Computed values

Compound & Space group & Functional & Closest Li–Te contact distance [Å] & Closest Pa–Te contact distance [Å] & Closest Ca–Te contact distance [Å] \\
\hline
PaCa₂LiTe₄ & No. 10 & r2SCAN+rVV10 & 3.08 & 3.11 & 3.13 \\